First-principles data

When FePd<sub>5</sub>Pt<sub>6</sub> [Immm, No. 71] is calculated with DFT (r2SCAN), the electrons per atom (filled shells, Fe 3d) is 6.3, the band centre from the Fermi level (filled shells, Fe 3d) is -4.04 eV, the electrons per atom (filled shells, Pd 4d) is 9.2, the band centre from the Fermi level (filled shells, Pd 4d) is -2.88 eV, the electrons per atom (filled shells, Pt 5d) is 9.0 and the band centre from the Fermi level (filled shells, Pt 5d) is -3.22 eV. We ran r²SCAN+rVV10 on KCuHgBr<sub>4</sub> [P2<sub>1</sub>/m, No. 11] and found that its electrons per atom (filled shells, K 3p) is 6.0, its band centre from the valence band top (filled shells, K 3p) is -13.12 eV, its electrons per atom (filled shells, Cu 3d) is 9.7, its band centre from the valence band top (filled shells, Cu 3d) is -1.27 eV, its electrons per atom (filled shells, Hg 5d) is 10 and its band centre from the valence band top (filled shells, Hg 5d) is -6.42 eV. We ran r²SCAN+rVV10 on Rb<sub>4</sub>HgAs<sub>2</sub> [R-3m, No. 166] and found that its electrons per atom (filled shells, As 4p) is 4.6 and its band centre from the valence band top (filled shells, As 4p) is -0.81 eV. When Zr2Ta4In3C3 [C2/c] is calculated with DFT (r2SCAN), the electrons per atom (filled shells, In 5p) is 2.2, the band centre from the Fermi level (filled shells, In 5p) is -3.42 eV, the electrons per atom (filled shells, C 2p) is 3.2 and the band centre from the Fermi level (filled shells, C 2p) is -4.75 eV.